First-principles data

We ran r2SCAN molecular dynamics on the recoil ejection of SiH2 from the surface of H/Si(100)-(2×1) (1 H per dimer atom) + HCl (0.8 nm⁻²) (recoil: 6.438 eV to whole SiH2, direction: outward normal, Si-Si bonds to surface: 2, depth of group's Si below highest atom: 1.78 Å, cell: 1.18 nm², temperature: 0 K, one trajectory) and found that its kinetic energy of SiH2 along the surface normal at t = 8.47 fs is 5.52 eV, its kinetic energy of SiH2 along the surface normal at t = 18.21 fs is 3.71 eV, its kinetic energy of SiH2 along the surface normal at t = 29.14 fs is 2.10 eV, its kinetic energy of SiH2 along the surface normal at t = 47.27 fs is 0.61 eV, its kinetic energy of SiH2 along the surface normal at t = 87.03 fs is 0.10 eV and its kinetic energy of SiH2 along the surface normal at t = 157.49 fs is 0.10 eV.